Simulation summary

Compound	Space group	Case	Functional	Remark	Result	lab value
Ni2C (nickel carbide)	P-62m, No. 189	in the Ni2B lattice	r2SCAN	-	mean distance to the nearest neighbour 2.023 Å; mean distance from the C site to its 9 nearest neighbours 2.163 Å	-
Be2HgZnTe4	P3m1	-	PET-OMat-S+D3(BJ) (machine-learned potential)	without LO-TO splitting	highest zone-center phonon frequency 492 cm⁻¹	-
NbMoCo6 intermetallic	P4/mmm, No. 123	-	SOGGA	-	volume 11.4 Å³ per atom	-
wurtzite MgO	P6_3mc, No. 186	-	r2SCAN	-	density 2.840 g/cm³; mean distance to the nearest neighbour 1.971 Å; lattice constant a 3.289 Å; lattice constant c 5.032 Å; mean distance from the Mg site to its 4 nearest neighbours 1.975 Å	MgO (periclase, Fm-3m): density = 3.58 g/cm³ (298 K)
wurtzite ZnO	-	under uniaxial strain of +2% in the [11-20] direction	HSE06	-	calculated smallest direct gap 2.481 eV; energy relative to the unstrained cell 1.916 meV/atom; uniaxial stress, positive in tension 2.583 GPa	unstrained ZnO (P63mc): band gap = 3.34 eV
LaRuGe3	I4mm	-	r²SCAN+rVV10	-	density of states within about 0.2 eV of the Fermi level 0.370 states/eV per atom	-
SrScAlTeSe3	Aem2, No. 39	-	HISS	-	calculated band gap 3.34 eV	-
BaCuSi	P63/mmc	-	r²SCAN+SOC	-	volume 25.2 Å³ per atom	-